{"compound": "monoclinic Ca3Pt2Zn4", "space_group": "C2/m", "method": "r²SCAN", "shear modulus G [GPa]": 18.3, "elastic modulus [GPa]": 49.1, "lateral contraction ratio ν": 0.34, "ρ [g/cc]": 6.84, "K [GPa]": 47.9, "universal anisotropy": 2.0}
{"compound": "tetragonal CuGe3La2Ni4", "space_group": "P-4m2", "method": "r²SCAN", "shear modulus G [GPa]": 38.1, "elastic modulus [GPa]": 104, "lateral contraction ratio ν": 0.36, "ρ [g/cc]": 7.84, "K [GPa]": 121, "universal anisotropy": 1.1}